crystal	space group	system	functional	remark	result
tetragonal Cu2BeSiSe4	I-42m, tetragonal	electrons	r2SCAN with spin–orbit coupling	The undoped crystal's own electrons and holes change the coefficient by 10 μV/K or more up to 10¹⁸ per cm³ at 900 K, and the second set's often at heavier doping and lower temperature too. Those values hang on the gap, and on giving electrons and holes the same relaxation time. r2SCAN usually makes a gap too narrow. HSE06 gives these bands a gap of 1.63 eV	Seebeck coefficient at 600 K (doping 1e+18 per cm³) -550 μV/K; Seebeck coefficient at 600 K (doping 1e+19 per cm³) -354 μV/K; Seebeck coefficient at 600 K (doping 1e+20 per cm³) -174 μV/K; Seebeck coefficient at 600 K (doping 1e+21 per cm³) -79 μV/K
tetragonal barium molybdate	I4_1/amd, tetragonal	holes	HSE06 with spin–orbit coupling	-	Seebeck coefficient at 900 K (doping 1e+18 per cm³) 880 μV/K; Seebeck coefficient at 900 K (doping 1e+19 per cm³) 682 μV/K; Seebeck coefficient at 900 K (doping 1e+20 per cm³) 484 μV/K; Seebeck coefficient at 900 K (doping 1e+21 per cm³) 285 μV/K